Formula, Symmetry, Case, experimental value, Functional, Remark, Result
InAl3Sb4, Pmm2, -0.75% biaxial strain in the (100) plane, -, PBE+D3(BJ), -, average volume per atom 30 Å3/atom
RePt3S6Se2, No. 10, -, -, PBE+D3(BJ), -, average volume per atom 18 Å3/atom
Fe2Ni3, I4/mmm, -, -, r2SCAN, -, electronic density of states near the Fermi level (within about 0.2 eV) 0.627 states/eV per atom; spin polarisation in the vicinity of the Fermi level -57.71 %; maximum site-projected spin moment 2.930 Bohr magnetons
ZnGeN2, No. 156, -, ZnGeN2 (Pna21): band gap 3.4 eV (photoluminescence), PBE0, -, calculated smallest direct gap 1.049 eV
PdHgP4, Pc, -, -, PET-MAD-S 1.6 (machine-learned potential), without LO-TO splitting, ω_max(Γ) 443 1/cm
TaNbO5, No. 107, -, -, HSE06@PBE, -, calculated smallest direct gap 3.170 eV
BiTaO4, No. 88, -, BiTaO4 (phase not stated): density 9.149 g/cm³ (from XRD lattice parameters), PBEsol, -, ρ_calc 9.515 g/cm^3; average distance from each atom to its closest neighbor 1.974 Å; cell parameter a 5.315 Å; c lattice constant 11.22 Å; minimum pair distance r_min around Bi sites 2.425 Å
VSnSe4, No. 164, -, -, LDA, -, electronic density of states near the Fermi level (within about 0.2 eV) 0.457 states/eV per atom; spin polarisation in the vicinity of the Fermi level 63.11 %; maximum site-projected spin moment 1.174 Bohr magnetons